Simulation summary

H atom in an interstitial position near the boundary between orthorhombic HfO₂(100) and amorphous Al₂O₃, 1.5 Å into the orthorhombic HfO2 from interface 1, bonded to 1 Hf + 1 O at charge +1, bonded to 2 Hf at charge -1; DFT (r2SCAN) (remark: one site in one model; shallow levels aren't counted); stable charge state with the Fermi level at the VBM of orthorhombic HfO₂: 1 e; equilibrium defect charge state for EF at the orthorhombic HfO₂ CBM: -1 e
silicon cluster Si(SiH₃)F₂-SiH₃, first transition state of aqueous Si-Si bond oxidation by H₂O₂, 2 further explicit waters, etchant at 1 mol/L, multistep oxidation; at this point: Si-O forms and H transfer; ωB97M-V/SMD//B3LYP-D4; Wiberg bond order between the central Si and the leaving Si: 0.91; IAO atomic charge at the Si centre: 1.14 e; IAO partial charge of the leaving silicon atom: 0.32 e; Wiberg bond index (WBI) for the incipient Si–O bond: 0.40